Computed values

amorphous InGaZnO4 of low density (4.75 g/cm³), Zn atom (neighbours O at 1.88, 1.91 and 1.96 Å; H at 1.57 Å; nearest metal Ga at 2.86 Å; 1.57 Å from the defect) at interstitial H (charge 0; as H on metal; nearest metals Zn at 1.6 Å, Ga at 3.5 Å, Ga at 4.1 Å, Ga at 4.2 Å and In at 4.4 Å)
functional: r²SCAN
remark: a learned potential made the glass; the isotropic part lacks core polarization; this form is never the stable one in HSE06
isotropic ⁶⁷Zn hyperfine coupling: -68.0 MHz
principal ⁶⁷Zn hyperfine value (smallest in size): -45.0 MHz
principal ⁶⁷Zn hyperfine value (middle in size): -59.0 MHz
principal ⁶⁷Zn hyperfine value (largest in size): -101 MHz